Task: estimate the HSE06-D3//r²SCAN+rVV10 result for BCl3 adsorbed on bare GaP(110) (coverage 0.80 per nm², intact) (remark: the same calculation in r2SCAN+rVV10 missed its lab check).
Answer: binding energy to the surface (negative if bound) -1.62 eV

Task: estimate the r²SCAN on HSE06 geometries result for a pair made of a Ga-on-Si substitution and a Cl-on-C substitution in 4H-SiC (4H polytype, charge +1, spin 1/2, on the hexagonal site of C and the hexagonal site of Si, about Cs symmetry, nucleus: Si with 4 C at 1.89 to 1.91 Å and 1 Si at 2.63 Å, 2.63 Å from the atom with the most spin) (remark: the isotropic part lacks core polarization).
Answer: Fermi-contact hyperfine coupling a for silicon-29 7.33 MHz and ²⁹Si anisotropic hyperfine parameter b (with A∥ = a + 2b) -1.18 MHz

Task: estimate the r²SCAN+rVV10//rev-vdW-DF2 result for the reaction N2O* → NO* + N* on Ir(111) precovered with 9.7 O per nm² (1.03 nm² cell) (remark: not checked against measurements; the layer rearranges into a higher form than its reference, and a lower one may exist; the search may have missed a lower arrangement of the layer).
Answer: reaction energy with each species adsorbed separately 0.52 eV

Q: What does rev-vdW-DF2 give for the band of the Si-N stretch of NH2 bonded to Si (mixed with the motion of the slab's own bonds; 3 modes per cell) at the reacting site after the step N-H* + Hf(MeCp)2Me(OMe) → N-Hf(MeCp)2(OMe)* + CH4 on β-Si₃N₄(0001) with 6.0 NH₂/nm² and 6.0 NH/nm² (1.5 nm² surface cell) (remark: such values missed their lab check in r2SCAN+rVV10; the product may have lower forms)?
A: The intensity-weighted ⟨ν̃_harm⟩ is 829 cm-1.

Task: estimate the HSE06+D3(BJ) result for interstitial O near the interface of amorphous SiO2 on monolayer MoS2 (0.2 Å into the monolayer MoS2 from interface 1, bonded to 1 S at charge 0, bonded to 1 S at charge -2) (remark: one site in one model; one charge is only metastable; includes a wider rearrangement of the stack; not converged with the cell's size; a charge may be bound only by the small cell; this method missed its lab check).
Answer: (-1/-2) charge transition level above the VBM of monolayer MoS₂ 2.39 eV, (-1/-2) CTL below the CBM of monolayer MoS₂ -0.27 eV, E_t − E_v (-1/-2), a-SiO₂ 5.08 eV and separation between the amorphous SiO₂ conduction-band edge and the -1/-2 trap level, E_C − E_t 2.39 eV

Task: estimate the r²SCAN on r²SCAN+rVV10 geometries result for a C atom (bonded to 3 C, and to W of the surface) of intact adsorbed Pt(MeCp)Me3 on W(110) (clean surface) (θ = 0.88 nm⁻²) (remark: partly dissociated, with a bond stretched by over 18%; at best metastable, as a reacted form is lower).
Answer: net Bader charge of the carbon atom in the ground state -0.21 e, Bader charge of C with the core hole (hole charge included) -1.18 e and increase in the adsorbate's Bader electron population with the core hole (an overestimate of the charge transfer) 0.88

Q: What does rev-vdW-DF2 give for an ordered monolayer of the amine C18H39N (R-NH2 → RNH2*, R = octadecyl) on unmodified palladium (111) (coverage 3.81 molecules nm⁻², 1 per surface cell) (remark: this kind of calculation missed its lab check; r2SCAN+rVV10's magnetism here may be an artefact)?
A: The monolayer thickness d between the uppermost atoms of the uncoated substrate and of the molecules, neglecting H is 17.4 Å.

Q: What does PBEsol give for intergranular diffusion of Ti in fcc Al along the (321)[-111] symmetric tilt CSL boundary (Σ7) (remark: the same calculation in r2SCAN missed its lab check; metastable, as the host can rebuild around the defect)?
A: The Ti_Al–V_Al pair migration barrier along [-111] is 1.10 eV and the Ti_Al–V_Al pair migration barrier along [1-45] is 1.10 eV.

Q: What does r²SCAN give for Li1 O3 Ta1 in R3c (structure type LiNbO₃, equal biaxial tensile strain parallel to (11-20), stress-free along the normal) (remark: past the first instability in r2SCAN)?
A: The through-thickness strain at 8% equibiaxial strain is -3.8 %, the through-thickness strain at 10% equibiaxial strain is -4.4 %, the through-thickness strain at 12% equibiaxial strain is -5.6 %, the through-thickness strain at 14% equibiaxial strain is -7.0 %, the through-thickness strain at 15.2% equibiaxial strain is -7.6 % and the through-thickness strain at 16% equibiaxial strain is -8.2 %.

Task: estimate the binary-encounter-Bethe (BEB) theory on G0W0 levels//ωB97X-D3(BJ) result for gaseous GeH2(C2H4) (name: (ethylene)dihydridogermanium) (remark: this method missed its lab check).
Answer: maximum total electron ionization cross section σ_max 10.9 Å²

Q: What does LAK on r²SCAN geometries give for the O atom (of those within 4 Å) whose 1s level changes most at an O vacancy holding two H (charge 0) in In-Ga-O in the amorphous phase (In:Ga at. ratio 1:5) (remark: such values missed their lab check; a learned potential made the glass; some sites include a lasting rearrangement of the glass)?
A: The average absolute ¹⁷O quadrupole coupling constant C_Q for 8 sites is 3.58 MHz, the 8-site minimum of the magnitude of C_Q = eQV_zz/h for O-17 is 1.70 MHz, the largest absolute ¹⁷O quadrupole coupling constant C_Q among 8 sites is 5.10 MHz and the standard deviation (1σ) of the magnitude of the ¹⁷O quadrupolar coupling constant C_Q over 8 sites is 1.38 MHz.

Task: estimate the PBE0-D3(BJ)//ωB97X-D3(BJ) result for the reactant complex of the gas-phase reaction Hf(CH3O)(MeCp)2(CH3) + Si(O)(OSiH3)2 → Hf(OSi(CH3)(OSiH3)2)(CH3O)(MeCp)2 (singlet; second reactant: a molecular model of a silanone, which is an Si=O; surface modeled: silica) (remark: not checked against measurements).
Answer: ΔH(298 K) relative to separated reactants -113.8 kJ mol⁻¹

Task: estimate the rev-vdW-DF2 result for Sb_Se point defect in suspended monolayer GaSe (remark: a lower bound, as the guest's own compounds aren't counted; not checked against measurements).
Answer: neutral-state formation energy at Ga-rich chemical potentials, with solid antimony as the Sb source 1.10 eV and neutral-state formation energy at Se-rich chemical potentials, with solid antimony as the Sb source 2.16 eV

Task: estimate the RPBE result for an isolated nickel adatom on the (111) surface of platinum subjected to 3% tensile biaxial strain (remark: the same calculation in r2SCAN+rVV10 missed its lab check on metal adatoms; the program warned about an electronic state).
Answer: adatom binding energy relative to the free atom (negative = bound) -3.550 eV

Task: estimate the r²SCAN+rVV10 result for the band of the bend of OH bonded to Si (mixed with the Si-O stretch of OH bonded to Si; bend of OH bonded to B; the highest in wavenumber of 3 such; 2 modes per cell) at the reacting site before the step B-O-H* + HfCl4 → B-O-HfCl3* + HCl (earlier: BCl3 binds at O-H and loses Cl as HCl, then H2O replaces the grafted group's Cl with OH, releasing HCl (twice)) on OH-terminated α-cristobalite SiO₂(101) with 4.9 single Si-OH groups per nm² (1.6 nm² surface cell) (remark: such values missed their lab check in r2SCAN+rVV10).
Answer: ν̃_harm of the band's lowest-wavenumber component 992 cm-1 and max. harmonic freq. in the band 997 cm-1

Task: estimate the HSE06 ΔSCF on r²SCAN+rVV10 geometries result for a surface Zn atom (bonded to 2 O and 2 F, and to O of the adsorbate; 1.0 Å below the adsorbate-free surface's top heavy atom) beside intact adsorbed RuO4 on fluorinated wurtzite ZnO(10-10), with 11.9 F per nm² (coverage 0.75 per nm²) (remark: its lab check passed, but had no case like this; the surface is metastable, as it has a lower form; its calibration, in a metal, may not carry over).
Answer: E_B(Zn 2p3/2) (adsorbate-free surface E_vac = 0, calibrated to one experimental line) 1028.25 eV

Q: What does HSE06-D3(BJ) on r²SCAN+rVV10 geometries give for Te-Ga-Ga-Se-Se-Ga-Ga-Te (bottom to top) Ga₂SeTe bilayer of GaSe-type layers in AbbA CbbC stacking (atomic planes listed from the bottom, A/B/C for anions and a/b/c for cations) (remark: not checked against measurements; sensitive to the layer spacing, which this method didn't relax)?
A: The ΔE relative to AbbA BaaB stacking is -15.88 meV per unit cell.

Task: estimate the r²SCAN+rVV10//rev-vdW-DF2 result for atomic H adsorbed on Si-terminated IrSi(011) (axes b < a < c) precovered with 5.1 Cl per nm² (1.57 nm² cell) (remark: the same calculation in rev-vdW-DF2 missed its lab check on clean surfaces).
Answer: H₂(g)-referenced formation energy -0.76 eV and adsorption energy relative to that on the clean surface (positive = destabilized) -0.24 eV

Q: What does LAK on r²SCAN geometries give for an O atom (bonded to 2 In and 2 Zn; 3.11 Å from the defect) at an O vacancy holding two H (charge +2; as one H on metal and a hydroxyl; the missing O was bonded to 1 In and 3 Zn; nearest metals In at 1.9 Å, Zn at 2.2 Å, Zn at 2.2 Å, Zn at 2.3 Å and In at 3.3 Å) in In-Zn-O in the amorphous phase (In:Zn at. ratio 1:3) (remark: such values missed their lab check; a learned potential made the glass)?
A: The ¹⁷O C_Q is -2.59 MHz.

Q: What does ωB97M-V//r²SCAN+rVV10 give for XeF2 adsorbed on bare monoclinic HfO2(001) (coverage 0.95 per nm², reacted: split into Xe (on Hf) and 2 × F (on Hf), 2 Xe-F bonds opened) (remark: not checked against measurements; the surface is metastable, as it has a lower form; other products may be lower)?
A: The energy change on reactive adsorption of the gas-phase molecule (negative if exothermic) is -5.06 eV.

Task: estimate the transition-state theory with Eckart tunneling on PBE0-D3(BJ)//ωB97X-D3(BJ) result for the gas-phase conversion of SiH(OCH₃)₃ to SiH₂(OCH₃)₂ via protonolysis by H₂ with release of CH₃OH (remark: the same calculation in ωB97M-V missed its lab check on rates).
Answer: log10 k_HPL at 100 °C (k in cm³/molecule/s) -40.8, log10 k_HPL at 200 °C (k in cm³/molecule/s) -34.9, log10 k_HPL at 300 °C (k in cm³/molecule/s) -31.0 and log10 k_HPL at 400 °C (k in cm³/molecule/s) -28.2

Task: estimate the PBEsol result for diffusion of the interstitial H along the coincidence interface of tetragonal WSi2(110) with Ta-terminated WC-type TaN(0001) (lattices matched 4:9 by surface cells, in-plane rotation 0.2°, TaN lattice strained to fit by 3.1% and 2.3%) (remark: the same calculation in r2SCAN missed its lab check; an idealized interface).
Answer: defect formation energy at the boundary minus that of the same defect in bulk WSi₂ -1.34 eV

Q: What does r²SCAN+rVV10 give for the band of the symmetric Rh-Si stretch of SiH bonded to three Rh (one mode per cell) at the reacting site after the step SiH2Cl* → SiH2* + Cl* (earlier: SiH2Cl2 dissociates at its bond to Cl) on Rh(111) (clean) (1.0 nm² surface cell) (remark: such values missed their lab check in r2SCAN+rVV10; the product may have lower forms)?
A: The vibrational frequency in the harmonic approximation is 441 cm-1 and the ω_harm (D in place of H) is 435 cm-1.

Q: What does r²SCAN give for Li diffusion via vacancies in Al1 Os1 in Pm-3m (Al-site substitutional–vacancy pair, vacancy also on the Al site) (remark: not checked against measurements; a lower, disordered structure isn't counted; in the lowest pair an atom of Os has filled the Al vacancy and left its own site empty)?
A: The E_b(solute–vacancy), with E_b > 0 for attraction is 0.37 eV.